Computed values

Crystal, Symmetry, System, Theory, N(E) within ~0.2 eV of EF [states/eV per atom]
Ta5Rh (010), "Cmmm, orthorhombic", film thickness 20.3 Å, PBEsol, 0.870